Relaxed structures from a DFT study of interstitial Ge near the interface of HfO2/SiO2 on Si0.75Ge0.25(001) strained to Si

They can include metastable forms and reference structures, such as a clean host or a free molecule. Learned potentials proposed many of the starting structures, and made any amorphous part.

A periodic cell (Ge45H8Hf66O260Si200, charge +1, net moment 1 μB), relaxed in HSE06:
579
Lattice="10.8885 10.8885 0 -10.8885 10.8885 0 1.0626 -0.3853 38.1647" pbc="T T T"
O 2.837 13.638 0.104
O -8.072 13.675 0.123
O -2.57 19.007 0.149
O -2.619 8.197 0.175
Si -1.441 9.317 0.196
Si -6.847 14.749 0.235
Si 4.028 14.744 0.231
Si -1.407 20.137 0.208
Si 1.582 1.753 0.339
Si 2.127 7.126 0.264
Si -6.854 9.41 0.283
Si 4.141 9.453 0.321
Si 1.584 12.63 0.334
Si 1.989 17.946 0.292
Si -3.735 7.049 0.389
Si -3.682 17.86 0.408
Si -1.865 3.454 0.538
Si 7.403 12.584 0.536
Si -3.404 12.704 0.495
Si -1.755 14.46 0.5
Ge -0.326 5.765 0.651
Si 0.269 8.208 1.46
Si 0.244 19.016 1.516
Si 3.076 5.52 1.648
Ge -5.343 8.211 1.647
Ge -8.082 10.956 1.567
Si -2.392 10.963 1.649
Ge 2.823 10.952 1.566
Si 5.635 13.643 1.641
Si -5.223 13.665 1.63
Si 3.053 16.388 1.642
Ge -2.703 5.391 1.722
Ge 5.605 8.176 1.659
Si 8.505 10.889 1.665
Ge 0.041 2.75 1.785
Ge 0.057 13.644 1.771
Ge -2.589 16.271 1.751
Si -6.596 12.257 2.949
Ge 1.557 4.212 3.003
Si -1.048 6.779 2.992
Si -9.377 9.514 2.982
Si 1.542 9.524 3.011
Ge -3.895 9.636 2.964
Ge 7.021 9.586 3.019
Si 4.272 12.253 2.984
Ge 1.546 15.097 3.007
Si -1.078 17.665 2.969
Si -6.566 6.795 3.111
Si 4.347 6.798 3.13
Si -3.979 14.977 3.148
Si -1.134 1.262 3.19
Si -1.125 12.184 3.184
Si 6.897 14.92 3.187
Ge -2.517 8.173 4.335
Si -7.983 8.193 4.379
Si 2.922 8.183 4.395
Si -5.287 10.933 4.394
Si 5.608 10.919 4.398
Ge -7.953 13.612 4.373
Si -2.547 13.601 4.437
Ge 2.914 13.624 4.38
Si 0.191 16.388 4.45
Ge -2.475 19.022 4.377
Si -2.529 2.685 4.457
Si -5.249 5.468 4.521
Si 0.214 5.485 4.47
Si -10.63 10.827 4.489
Si 0.25 10.842 4.482
Si -5.237 16.351 4.536
Si -1.153 4.08 5.802
Si 4.259 4.095 5.797
Si -3.846 6.813 5.824
Si 1.573 6.844 5.776
Si -6.609 9.54 5.774
Si -1.144 9.501 5.771
Si 4.284 9.541 5.791
Si -9.301 12.244 5.813
Si 1.58 12.248 5.822
Si 6.968 12.243 5.775
Si -3.915 12.253 5.76
Si -1.162 14.978 5.791
Si 4.252 14.986 5.796
Si -3.848 17.704 5.846
Si 1.56 17.736 5.76
Si -1.145 20.394 5.791
Ge -2.537 10.877 7.133
Si 0.214 2.717 7.175
Si -2.481 5.462 7.183
Ge 2.909 5.466 7.177
Ge 0.179 8.138 7.182
Si -5.231 8.188 7.165
Si 5.657 8.185 7.181
Si -7.927 10.919 7.178
Si 2.959 10.923 7.181
Ge 8.356 10.878 7.15
Ge -5.276 13.6 7.159
Si 0.201 13.614 7.171
Ge 5.608 13.603 7.159
Si -2.483 16.348 7.191
Ge 2.9 16.366 7.168
Ge 0.184 19.027 7.188
Si -1.153 1.358 8.533
Si -6.569 6.81 8.543
Si -1.156 12.244 8.525
Ge -3.894 4.114 8.554
Si 1.541 4.095 8.559
Si -1.167 6.789 8.607
Si 4.319 6.808 8.553
Si -3.882 9.526 8.562
Si 7.005 9.527 8.574
Ge -9.321 9.56 8.557
Ge 1.563 9.561 8.555
Si -6.598 12.25 8.592
Si 4.288 12.252 8.596
Ge -3.893 14.999 8.558
Si 1.538 14.986 8.553
Si -1.166 17.678 8.61
Si 2.945 2.783 9.909
Si -2.532 8.176 9.947
Si -5.2 10.906 9.938
Si 0.14 10.885 9.918
Si 5.687 10.909 9.942
Si 11.032 10.883 9.921
Si 2.941 13.676 9.907
Si 0.205 5.437 9.958
Si -5.264 5.465 9.952
Si 5.627 5.462 9.957
Ge -7.921 8.165 9.961
Ge 2.962 8.164 9.962
Si 8.358 8.175 9.951
Ge -2.531 13.571 9.957
Ge 8.359 13.577 9.957
Si 0.205 16.326 9.958
Si 1.549 1.387 11.134
Si 1.547 12.277 11.132
Si -1.188 4.105 11.289
Si -3.909 6.825 11.285
Si 1.558 6.798 11.332
Si 6.981 6.824 11.288
Si -6.513 9.549 11.291
Si 4.372 9.55 11.291
Si -1.187 14.99 11.287
Si 1.562 17.686 11.331
Si 4.303 4.105 11.363
Si -1.199 9.537 11.355
Si 9.691 9.537 11.357
Si -3.892 12.219 11.403
Si 6.997 12.223 11.403
Si 4.302 14.995 11.36
Ge 0.168 2.648 12.549
Ge -7.933 10.984 12.507
Ge 2.953 10.985 12.506
Ge 0.167 13.536 12.55
Ge -2.563 5.469 12.69
Si 2.974 5.528 12.709
Si 0.201 8.172 12.682
Ge -2.562 16.354 12.69
Si 2.975 16.417 12.709
Si 0.204 19.059 12.682
Ge -5.204 8.183 12.755
Ge 5.684 8.183 12.754
Si -2.556 10.853 12.805
Si 8.333 10.855 12.805
Si -5.233 13.611 12.766
Si 5.655 13.614 12.764
Ge 1.56 4.068 13.884
Si -9.248 9.584 13.871
Si 1.639 9.585 13.871
Ge 1.561 14.956 13.884
Si -1.155 6.842 14.072
Si -6.607 12.212 14.073
Si -1.124 12.195 14.065
Si 4.28 12.213 14.071
Si 9.765 12.196 14.065
Si -1.153 17.729 14.071
Si -6.656 6.909 14.189
Si 4.232 6.909 14.188
Si -3.911 14.985 14.156
Si 6.977 14.987 14.154
Ge -3.856 9.512 14.354
Ge 7.032 9.513 14.352
Si 2.633 2.493 15.232
Si 0.016 5.203 15.224
Si 2.633 13.381 15.232
Si 0.016 16.089 15.224
Si 0.544 0.166 15.295
Si -2.188 2.96 15.313
Si -7.636 8.766 15.349
Si 3.252 8.766 15.348
Si 0.544 11.054 15.296
Si -2.188 13.846 15.315
Si 5.838 5.751 15.45
Si -5.838 10.414 15.392
Si 5.05 10.415 15.39
Si -5.05 5.751 15.451
Si -2.638 7.819 15.633
Si 8.251 7.819 15.631
O 1.558 1.369 15.727
O 1.558 12.258 15.727
O -1.086 4.094 15.777
O -1.085 14.98 15.777
O -3.825 6.737 15.886
O 7.064 6.737 15.883
H 0.776 5.811 16.334
H 0.777 16.697 16.334
O 3.055 3.289 16.577
O 8.158 13.083 16.648
O 3.055 14.177 16.577
O 0.303 10.235 16.698
O -2.728 13.08 16.651
O 0.304 21.124 16.697
O 2.474 8.645 16.817
H -5.595 10.842 16.799
H 5.292 10.844 16.797
O 2.475 19.533 16.818
O 5.12 5.393 16.865
O 5.121 16.279 16.866
O -1.988 8.062 17.122
O -1.988 18.95 17.12
Si 1.277 9.357 17.674
Si 1.278 20.246 17.674
O -4.42 14.426 18.05
Si 2.585 3.374 18.12
Si 2.584 14.263 18.121
O 6.467 14.423 18.055
O 1.066 3.976 18.23
O -0.847 5.907 18.163
Si -3.033 13.599 18.153
Si 7.856 13.598 18.152
O 1.065 14.865 18.23
O -0.847 16.796 18.163
Si 5.311 4.64 18.273
Si 5.311 15.527 18.275
Si -1.097 7.493 18.362
O 0.333 8.246 18.369
Si -1.097 18.382 18.361
O 0.333 19.134 18.369
O -1.668 3.469 18.629
O -1.668 14.357 18.63
O -8.223 12.788 18.744
O 2.665 12.788 18.744
O 3.822 4.21 18.781
Si -0.389 4.483 18.805
O -8.927 10.261 18.826
O 1.962 10.261 18.826
O 3.822 15.099 18.782
Si -0.39 15.371 18.805
O -3.429 12.382 19.113
O 7.465 12.377 19.108
O -4.948 5.563 19.446
O 5.941 5.562 19.445
Si -8.834 11.638 19.678
Si 2.054 11.638 19.678
O -1.872 7.739 19.79
O -1.87 18.63 19.79
O 0.55 1.252 20.043
O 0.549 12.14 20.042
O -4.234 10.071 20.128
O 6.657 10.069 20.125
O -0.179 4.711 20.376
Si -3.368 11.43 20.404
Si 7.524 11.429 20.401
O -0.179 15.6 20.376
O -1.776 11.138 20.605
O 9.115 11.136 20.606
Si -4.517 5.183 20.962
O -7.973 11.46 21.024
O 2.914 11.46 21.025
Si -4.518 16.071 20.961
Si -0.509 1.021 21.213
O -3.077 4.529 21.245
Si -0.511 11.91 21.212
O -3.078 15.417 21.244
Si -1.699 7.98 21.386
Hf 5.988 8.792 21.449
Si -1.699 18.869 21.386
Hf -4.901 8.792 21.452
O -5.624 15.048 21.592
O 5.265 15.049 21.593
O -4.525 6.655 21.662
O 6.363 6.654 21.66
O 3.236 5.759 21.828
O -0.54 8.941 21.773
O -3.832 12.095 21.79
O 7.057 12.096 21.785
O 3.236 16.648 21.831
O -0.541 19.829 21.777
Hf -1.188 4.455 21.986
O -6.744 8.227 22.042
O 4.146 8.227 22.045
Hf -1.189 15.344 21.986
O -0.866 2.405 22.054
O -0.867 13.294 22.054
O -1.581 6.567 22.231
O -3.047 8.551 22.197
O 7.84 8.551 22.195
O -1.582 17.456 22.229
O 2.841 3.147 22.328
O 1.549 7.706 22.308
O 2.84 14.036 22.329
O 1.549 18.595 22.31
Si 3.874 4.369 22.352
Si 3.875 15.258 22.353
O 0.147 0.275 22.493
Si 3.007 7.188 22.531
O 0.145 11.163 22.492
Si 3.008 18.077 22.532
O -5.481 10.254 22.734
O 5.407 10.254 22.729
Hf -7.764 11.924 22.933
Hf 3.124 11.923 22.934
O 0.377 4.802 23.308
Hf 0.691 9.234 23.288
O 0.376 15.691 23.306
Hf 0.692 20.123 23.29
O -8.301 9.959 23.443
O 2.586 9.958 23.442
Hf -3.323 6.63 23.484
Hf -3.324 17.518 23.482
Hf -4.32 11.734 23.68
Hf 6.568 11.735 23.675
O -6.009 12.821 23.731
O 4.881 12.824 23.727
O 1.575 1.82 23.88
O 1.573 12.708 23.878
O 3.829 4.599 24.007
O -4.43 5.006 23.986
O 3.83 15.487 24.008
O -4.431 15.893 23.985
Hf -0.462 1.542 24.107
O -2.045 4.861 24.104
Hf -0.463 12.43 24.106
O -2.046 15.75 24.104
O 3.338 7.208 24.203
O -5.019 7.604 24.206
O 5.869 7.603 24.206
O -2.494 12.87 24.159
O 8.396 12.87 24.158
O 3.339 18.098 24.204
Hf 1.833 3.829 24.333
Hf -6.453 9.191 24.284
Hf 4.436 9.189 24.278
Hf 1.832 14.718 24.332
O 0.563 7.826 24.817
O 0.563 18.716 24.82
Hf -0.474 6.03 24.885
O -2.172 7.435 24.941
O -0.259 10.611 24.891
O 10.633 10.612 24.893
Hf -0.474 16.92 24.883
O -2.172 18.325 24.937
O 6.21 10.154 25.045
Hf 5.03 5.914 25.148
O -4.68 10.152 25.051
Hf 5.03 16.804 25.149
O -7.188 11.219 25.229
O 3.701 11.222 25.22
Hf -3.401 14.493 25.173
Hf 7.489 14.493 25.173
O 0.105 3.063 25.417
O 0.104 13.952 25.415
O 1.364 5.482 25.613
O 1.364 16.371 25.612
O -4.326 12.563 25.684
O 6.563 12.563 25.681
Hf -6.363 13.075 25.863
Hf 4.526 13.078 25.858
O 2.702 13.894 26.048
O 2.702 3.006 26.05
O -5.315 14.894 26.093
O 5.575 14.894 26.093
Hf 2.145 7.315 26.165
O -7.19 8.771 26.183
O 3.697 8.774 26.179
Hf 2.145 18.202 26.167
O -4.202 6.267 26.49
O 6.689 6.265 26.487
O 3.743 6.024 26.667
O -2.289 9.762 26.677
O 8.602 9.764 26.674
O 3.743 16.912 26.668
O -1.111 5.993 26.763
O -1.112 16.882 26.761
Hf -2.597 7.577 26.938
Hf 8.293 7.576 26.934
Hf -0.371 10.426 26.942
Hf 10.52 10.425 26.945
Hf -4.071 10.64 26.91
Hf 6.821 10.643 26.902
O 1.449 0.771 27.021
O 1.269 9.118 27.026
O 1.446 11.66 27.013
O 1.272 20.007 27.031
O -2.913 3.749 27.069
Hf -7.876 10.468 27.068
Hf 3.01 10.471 27.059
O -2.914 14.637 27.07
O -0.966 1.453 27.201
O -0.97 12.342 27.199
Hf 0.928 2.708 27.313
Hf 0.926 13.598 27.312
O -6.207 11.787 27.508
O 4.679 11.79 27.501
O -4.391 8.82 27.722
O 6.497 8.821 27.707
Hf -4.388 4.916 28.054
Hf -4.388 15.803 28.053
O 1.928 6.895 28.223
O -0.922 7.927 28.178
O 1.928 17.783 28.224
O -0.921 18.817 28.175
O -3.638 12.023 28.34
O 7.251 12.025 28.334
O -0.512 3.909 28.362
O -0.513 14.798 28.359
O 2.231 3.779 28.48
Hf -2.026 13.382 28.534
Hf 8.863 13.381 28.534
O 2.232 14.669 28.477
Hf 3.368 5.463 28.647
O -5.991 14.567 28.631
O 4.898 14.569 28.631
Hf 3.369 16.354 28.648
O -2.87 6.166 28.706
O -2.872 17.057 28.703
Hf -0.939 5.854 28.898
Hf -0.94 16.743 28.898
O -5.681 6.396 29.006
O 5.207 6.395 29.001
O -8.125 9.708 29.032
O 2.76 9.714 29.021
O -0.277 10.324 29.025
O 10.612 10.322 29.027
Hf 0.823 8.507 29.127
Hf 0.823 19.394 29.131
Hf -5.304 12.766 29.356
Hf 5.586 12.766 29.352
O 0.91 1.863 29.525
Hf -5.125 8.33 29.549
Hf 5.766 8.332 29.532
O 0.911 12.752 29.518
O -3.602 14.346 29.567
O 7.287 14.346 29.566
O -5.495 10.478 29.807
O 5.395 10.481 29.796
O -7.167 12.391 30.061
O 3.723 12.394 30.054
O 0.166 6.933 30.272
O 0.163 17.823 30.271
Hf 2.347 2.963 30.361
O 9.252 12.748 30.426
O -1.633 12.75 30.426
Hf 2.347 13.855 30.357
O 2.883 5.101 30.534
O -3.512 8.213 30.532
O 7.375 8.219 30.522
O 2.881 15.992 30.533
Hf -7.29 10.359 30.678
Hf 3.598 10.367 30.664
Hf -0.006 11.369 30.735
Hf 10.882 11.366 30.738
O -1.352 4.632 30.929
O -1.354 15.524 30.916
O 4.405 8.478 31.033
O 0.9 9.354 31.036
O 0.897 20.24 31.042
O -6.48 8.477 31.06
O -5.039 13.372 31.406
O 5.85 13.37 31.403
Hf 7.92 14.117 31.549
Hf -2.967 14.117 31.552
O 1.939 0.839 31.762
O 1.061 3.677 31.833
O 1.941 11.733 31.756
O 1.059 14.568 31.824
Si -0.308 4.483 32.139
Si -3.175 8.406 32.096
Si 7.709 8.409 32.087
Si -0.311 15.374 32.127
O 3.507 3.384 32.221
O -3.821 4.912 32.24
O 3.509 14.274 32.215
O -3.816 15.801 32.245
Hf 0.272 7.855 32.284
Hf 0.265 18.745 32.293
O 2.399 7.208 32.406
O -1.716 7.848 32.362
O -1.01 10.979 32.437
O 9.874 10.978 32.438
O 2.392 18.096 32.42
O -1.724 18.735 32.357
O -3.425 9.949 32.481
O 7.457 9.951 32.473
Hf 2.516 5.184 32.607
Hf 2.508 16.069 32.608
Si -6.064 13.48 32.67
Si 4.825 13.483 32.669
O 0.352 5.804 32.78
O 3.219 9.839 32.838
O -3.075 12.591 32.801
O 7.816 12.595 32.805
O 0.346 16.692 32.772
O -4.377 7.585 32.913
O 6.501 7.586 32.898
O -7.678 9.835 32.864
O 4.732 5.947 33.092
Hf -6.837 7.947 33.117
Hf 4.071 7.954 33.077
Si -2.478 11.13 33.084
Si 8.406 11.13 33.081
Si -8.151 11.356 33.148
Si 2.741 11.357 33.14
O -6.646 12.007 33.051
O 4.245 12.01 33.05
O 4.734 16.838 33.105
Si -4.508 5.937 33.242
Si 6.378 5.937 33.242
O -1.113 14.463 33.24
O -1.109 3.578 33.259
O -5.468 14.193 34.013
O 5.421 14.195 34.012
O 0.317 8.697 34.089
O 0.295 19.589 34.095
O 1.912 0.78 34.465
O 1.918 11.659 34.46
O 2.457 5.221 34.577
O 2.437 16.078 34.574
O -3.687 5.836 34.653
O -2.625 10.943 34.709
O 8.254 10.935 34.705
O -3.706 16.734 34.66
Si -0.909 3.41 34.908
Si -0.908 14.308 34.894
O 3.446 7.65 34.95
O 3.418 18.488 34.98
O 0.616 13.756 35.247
O 0.621 2.88 35.268
O -1.594 7.435 35.412
O -2.092 13.374 35.435
O -1.268 15.78 35.441
O -1.627 18.336 35.416
O 3.483 2.519 35.509
O -1.267 4.877 35.477
Si -0.109 8.126 35.519
O 3.479 13.407 35.504
O 8.803 13.353 35.451
Si -5.781 13.664 35.533
Si 5.102 13.665 35.532
Si -0.131 19.007 35.524
Si 1.953 1.942 35.597
Si -2.397 6.048 35.616
Si 2.488 6.487 35.567
Si 1.95 12.825 35.591
Si -2.408 16.936 35.621
Si 2.442 17.326 35.592
Si -3.085 12.115 35.714
Si 7.795 12.102 35.715
O -4.696 12.442 35.666
O 6.189 12.443 35.664
O 0.985 6.999 35.91
O 0.938 17.856 35.889
O -0.089 9.204 36.77
O -5.453 14.646 36.799
O 5.437 14.646 36.798
O -0.076 20.075 36.785
O 2.952 5.933 37.037
O 1.858 1.245 37.058
O -3.037 6.017 37.111
O 1.861 12.122 37.05
O 2.845 16.75 37.066
O -3.031 16.865 37.121
H -5.132 9.593 37.245
O 8.075 11.616 37.226
O -2.784 11.655 37.227
H 5.886 9.681 37.32
H -0.356 3.476 37.354
H -0.193 14.52 37.352
O 4.105 7.984 37.938
O -6.892 7.917 37.986
